When trigonal WMoSi2C4 (P3m1) ((0001) plane strained biaxially by +0.5%) is calculated with PET-OMAD-S (machine-learned potential), the atomic volume is 11.5 A^3/atom.

When trigonal Ca6O4SeS (P-3m1) is calculated with SevenNet-0 (machine-learned potential) (remark: without LO-TO splitting), the top zone-centre optical mode is 392 cm-1.